DFT results

| Compound | Space group | Method | Result |
|---|---|---|---|
| ScNi4Ge2 | P42/mnm, No. 136 | r2SCAN meta-GGA | reflectivity at 450 nm 49 %; reflectivity at 550 nm 56 %; reflectivity at 633 nm 61 %; reflectivity at 650 nm 61 % |
| CaFe2Ti2(PO4)6 | R3, No. 146 | r2SCAN+U | hole effective mass m_h* in the (001) plane 8.3 mₑ; hole effective mass along [001] 9.6 mₑ |
| HgPtCl5 | C2/c | r2SCAN+rVV10 | NN Pt–Cl separation 2.31 angstrom; NN Hg–Cl separation 2.50 angstrom |
| AgNiF4 | Cmmm, No. 65 | r2SCAN+U | mean Bader atomic volume of silver 14.8 Å^3; mean Bader atomic volume of nickel 8.9 Å^3; mean Bader atomic volume of fluorine 13.3 Å^3 |